At the r2SCAN with hybrid band edges level, the 4H-SiC–a-BeO0.61N0.26 interface (remark: a learned potential made the glass) shows a hole tunneling barrier of 1.789 eV. According to r2SCAN with hybrid band edges, the 4H-SiC–a-Ta0.7La0.3O1.6N0.4 interface (remark: a learned potential made the glass) has a hole tunneling barrier of 1.132 eV. At the r2SCAN with HSE06 band edges level, crystalline NbZrN2 on top of a-HfSiO4, interfacial oxygen 4.5 nm⁻² (remark: a learned potential made the glass; doubtful) shows an EF − Ev at the interface of 3.883 eV. According to r2SCAN with HSE06 band edges, crystalline NbC on top of a-HfSiO4, interfacial oxygen 4.5 nm⁻² (remark: a learned potential made the glass; doubtful) has an EF − Ev at the interface of 4.508 eV. At the r2SCAN with hybrid band edges level, the GaN–a-Si0.6Al0.4O1.54N0.17 interface (remark: a learned potential made the glass) shows a hole tunneling barrier of 0.775 eV. According to r2SCAN with hybrid band edges, the GaN–a-Nb0.8Y0.2O2.3 interface (remark: a learned potential made the glass) has a hole tunneling barrier of 1.297 eV. According to r2SCAN with hybrid band edges, the GaN–a-Si0.9Nd0.1O1.95 interface (remark: a learned potential made the glass; 4f levels left out) has a hole tunneling barrier of 1.979 eV. At the r2SCAN with HSE06 band edges level, largely disordered SrTi on top of a-ZrO2, interfacial oxygen 2 nm⁻² (remark: a learned potential made the glass; doubtful) shows an EF − Ev at the interface of 4.40 eV. According to r2SCAN with HSE06 band edges, crystalline Zr3MoN4 on top of a-Al2O3, interfacial oxygen 4.5 nm⁻² (remark: a learned potential made the glass; doubtful) has an EF − Ev at the interface of 3.607 eV. According to r2SCAN with hybrid band edges, amorphous Ga0.8Nb0.2O1.7 on GaN (remark: a learned potential made the glass) has a hole tunneling barrier of 1.226 eV. At the r2SCAN with HSE06 band edges level, Zr3Lu on top of a-HfO2 (remark: a learned potential made the glass; doubtful) shows an EF − Ev at the interface of 4.534 eV. At the r2SCAN with hybrid band edges level, the 4H-SiC–a-B0.6Mg0.4O1.3 interface (remark: a learned potential made the glass) shows a hole tunneling barrier of 3.317 eV. According to r2SCAN with hybrid band edges, amorphous Ti0.6Tb0.4O1.8 on 4H-SiC (remark: a learned potential made the glass; 4f levels left out) has a hole tunneling barrier of 2.172 eV. At the r2SCAN with hybrid band edges level, the GaN–a-Be2Pr2O5 interface (remark: a learned potential made the glass; 4f levels left out) shows a hole tunneling barrier of 1.015 eV. According to r2SCAN with hybrid band edges, amorphous Ga0.5Ge0.5O1.5N0.17 on 4H-SiC (remark: a learned potential made the glass) has a hole tunneling barrier of 2.345 eV. According to r2SCAN with hybrid band edges, the 4H-SiC–a-SiZnO3 interface (remark: a learned potential made the glass) has a hole tunneling barrier of 2.812 eV.